First-principles data

| Compound | Symmetry | Case | Functional | Magnetization M [μ_B/atom] |
|---|---|---|---|---|
| HfZrCo2Pt2Zn2 | P-4m2 | at the lattice parameters of HfZrCo2Ni2Zn2 | r²SCAN | 0.25 |